We ran DFT (r2SCAN) on hexagonal BaKB3O6 (space group P6_322, No. 182) and found that its calculated band-gap energy is 5.01 eV.
We ran hybrid DFT (HSE06) on Ti7Sn3O20 (space group Cmmm) and found that its calculated band-gap energy is 3.30 eV.